With HSE, we obtain for Ag6SnSb (space group P-6m2) (remark: doubtful: it includes the strain energy of another functional's geometry) an E$_{mix}$ (ref. Ag$_3$Sn and Ag$_3$Sb, both P63/mmc) of 7.974 meV/atom.